Calculated properties

1. Si hopping along Si²⁺-O-Si⁴⁺ at a rough Si(001)/SiO2 interface (across 26: Si-O-Si 159°): PET-MAD (a learned potential) formation energy with the atom's chemical potential taken in crystalline Si 3.24 eV, reaction energy ΔE for the diffusion step 0.964 eV
2. As hopping along Si⁰-Si³⁺-O at a Si(111)/SiO2 interface, model A (entry 68: Si-Si 2.34 Å, Si-O-Si 148°) at -7.0% strain: PET-MAD (a learned potential) formation energy with the atom's chemical potential taken in crystalline Si 2.88 eV, reaction energy ΔE for the diffusion step 1.34 eV
3. Ge migrating via a Si⁴⁺-O-Si⁴⁺ linkage (across linkage 47, Si-O-Si 167°) in an amorphous SiO2 network with one oxygen atom missing: PET-MAD (a learned potential) formation energy with the atom's chemical potential taken in crystalline Si 3.73 eV, reaction energy ΔE for the diffusion step -0.300 eV
4. Ge migration along Si⁰–C–O (C on the Si²⁺ site) at the Si(001)/SiO2 interface under +4.0% strain (model B, entry 12, Si–Si = 2.34 Å, ∠Si–O–Si = 138°): HSE06 formation energy with the atom's chemical potential taken in crystalline Si 2.79 eV, reaction energy ΔE for the diffusion step -2.93 eV
5. B migration along the O-Si⁴⁺-O path in amorphous SiO2 (model C, around site 60, Si-O-Si angles 131° and 129°): PET-MAD (a learned potential) formation energy with the atom's chemical potential taken in crystalline Si 2.66 eV, reaction energy ΔE for the diffusion step -0.505 eV
6. migration of antimony from the CH2-substituted O site past Si⁴⁺ to O at the interface of Si(111) with SiO2 (model D, Si–O–Si angles of 148° and 131° around site 27): PET-MAD (a learned potential) formation energy with the atom's chemical potential taken in crystalline Si 3.78 eV, reaction energy ΔE for the diffusion step 1.14 eV
7. across-type hop 12 of one Si atom along Si²⁺–O–C at the -1.8%-strained Si(110)–SiO2 boundary (model D, 134° Si–O–Si bridge with its Si³⁺ replaced by C): HSE06 formation energy with the atom's chemical potential taken in crystalline Si 2.84 eV, reaction energy ΔE for the diffusion step -0.853 eV
8. Si(+1)–O–Si(+4) diffusion step for H at crossing 16 (140° Si–O–Si angle) of the model D Si(110)–SiO2 boundary: HSE06 formation energy with the atom's chemical potential taken in crystalline Si -0.0925 eV, reaction energy ΔE for the diffusion step 0.226 eV, migration energy 1.00 eV
9. As diffusion step at the (001) Si/SiO2 boundary (structure B, path Si³⁺→O→Ge-substituted Si³⁺ site, across #6, Si-O-Si = 137°): HSE06 formation energy with the atom's chemical potential taken in crystalline Si 4.18 eV, reaction energy ΔE for the diffusion step -0.526 eV
10. silicon migration by the B–Si³⁺–O pathway (entry 25, boron in place of Si⁰, Si–Si = 2.34 Å, Si–O–Si = 140°) in model A of the interface between (001) silicon and SiO2: HSE06 formation energy with the atom's chemical potential taken in crystalline Si 2.76 eV, reaction energy ΔE for the diffusion step -0.743 eV, migration energy 0.957 eV
11. P hopping along Si⁰-Si²⁺-O at a Si(111)/SiO2 interface, model A (entry 70: Si-Si 2.31 Å, Si-O-Si 148°) at -7.0% strain: PET-MAD (a learned potential) formation energy with the atom's chemical potential taken in crystalline Si 2.20 eV, reaction energy ΔE for the diffusion step 1.75 eV
12. C hopping along O-Si⁴⁺-O at a Si(110)/SiO2 interface, model A (around 4: Si-O-Si 128° and 177°): r2SCAN (CP2K, relaxed, arrangements: 3, mesh: 1) formation energy with the atom's chemical potential taken in crystalline Si 4.04 eV, reaction energy ΔE for the diffusion step -0.857 eV
13. Pb hopping along Si⁰-Ge(for Si³⁺)-Se(for O) at a Si(001)/SiO2 interface, model A (entry 1: Si-Si 2.39 Å, Si-O-Si 118°) at +2.5% strain: PET-MAD (a learned potential) formation energy with the atom's chemical potential taken in crystalline Si 2.46 eV, reaction energy ΔE for the diffusion step -1.33 eV
14. Ga migration along O-Si⁴⁺-O at the Si(110)/SiO2 interface under -1.2% strain (model A, around site 17, Si-O-Si angles 135° and 117°): PET-MAD (a learned potential) formation energy with the atom's chemical potential taken in crystalline Si 3.91 eV, reaction energy ΔE for the diffusion step 0.772 eV
15. Si hopping along O-Ge(for Si⁴⁺)-O at a Si(111)/SiO2 interface, model A (around 16: Si-O-Si 139° and 152°): PET-MAD (a learned potential) formation energy with the atom's chemical potential taken in crystalline Si 2.67 eV, reaction energy ΔE for the diffusion step 0.226 eV
16. N hopping along Si⁰-Si²⁺-O at a rough Si(001)/SiO2 interface (entry 21: Si-Si 2.34 Å, Si-O-Si 141°): PET-MAD (a learned potential) formation energy with the atom's chemical potential taken in crystalline Si -1.79 eV, migration energy 4.78 eV